Calculated properties

formula  space group  method  spin splitting between the valence band edges [eV]  absolute difference between majority- and minority-spin CBM energies [eV]
InCu2F6  P-1  r2SCAN+U  0.78  0.49
Mo3TlCs2F12  C2/m  r2SCAN+U  0.26  0.19
SnPaNa2Te4  P2/m  r2SCAN+rVV10  0.78  0.37
hexagonal strontium cobaltite  -  r2SCAN+U  0.33  0.31
Yb(H2PO2)3  C2/m  r2SCAN+rVV10  0.34  4.18
CrNa5Cl8  Cmmm  r2SCAN+U+rVV10  0.09  1.35
NiLaPoO6  C2  r2SCAN+U  0.61  0.65
Mn4CaO6  P21  r2SCAN+U  0.55  1.04
C4H4Br2CuN8O6  P21/c  r2SCAN+rVV10  0.30  0.09
CuLi4P6O18  P1  r2SCAN+U  0.01  3.48
AgAu2O4  I41/a  r2SCAN  0.25  1.09
CrCePb2O6  P21/c  r2SCAN+U  0.29  1.32